Formula & Symmetry & Theory & Bulk elastic modulus [GPa] \\
\hline
Nb5In2 & C2/m & r²SCAN & 151 \\
rhombohedral As3SSc8Te4 & No. 166 & r²SCAN & 79 \\